First-principles data

Within r²SCAN, the neutral Se_Ti defect in a sheet of Zr2TiSe6 (calculated in a cell of 36 atoms) is found to have a vertical distance between the top and bottom atoms of 3.104 Å, a mean outward relaxation of the nearest neighbours around the defect of 0.045 Å and a largest displacement of a host atom of 0.054 Å.
The As_Si defect in Sr3SiO in Pnma (1 in every 8 substituted) was studied in LDA (remark: doubtful: it includes the strain energy of another functional's geometry), where its substitution energy E_sub equals -1.43 eV.
Within HSE06, CaGeO3 (calcium metagermanate) in C2/c is found to have a lattice parameter along the a axis of 10.36 Å, a lattice constant b of 9.736 Å, a length of lattice vector c of 5.479 Å, a mass density of 3.948 g/cc, a mean nearest-neighbor separation of 1.844 Å and a lattice parameter β (conventional cell) of 101.9 deg. When CaGeO3 (perovskite, Pnma) is measured, the density is 5.17 g/cm³.
Within r²SCAN, As substituting for O (site 3 of 3) in SnTaO3 in C2 (16.7% As) is found to have a computed energy of the lowest unoccupied state relative to the highest occupied state of 0.000 eV.
Within PBEsol, IrRh2Co4 in C2/m is found to have a mean atomic volume of 12.0 Å³ per atom.
Within EV93, the (110) surface of Hf2MnRh in Fm-3m (11.2 Å film) is found to have a net magnetic moment μ of 0.25 μB per atom.
The neutral V_Na defect in ordered Na0.5Li0.5BeAs in P-3m1 (54 atoms per supercell, pure elements as reference) was studied in r2SCAN+D3(BJ) (remark: doubtful), where its ΔE_f equals 2.41 eV.
Within r²SCAN, ordered Ga0.125Al0.875As in Pmm2 is found to have a direction-averaged hole mass m_h (harmonic mean) of 0.247 m_0.
A neutral Ca-on-Zn antisite in Ca3Cu2Zn2P4 in P-3m1 (44-atom cell) was studied in HSE06, where its computed largest gap near E_F equals 0.721 eV and its computed energy of the lowest unoccupied state relative to the highest occupied state equals 0.721 eV.
A (110) slab of GaNbO4 (gallium orthoniobate) in I41md (d_slab = 4.6 Å) was studied in vdW-DF3-opt2, where its computed energy gap equals 3.39 eV.
Ag3I2ClBr6 in C2/m was studied in PBEsol, where its isotropic aggregate V_S equals 0.945 km/s and its elastic Debye temperature θ_D equals 103.6 K.
Ag2PdCoF6(110) in P-1 (d_slab = 6.4 Å) was studied in r²SCAN, where its electron affinity χ equals 6.36 eV.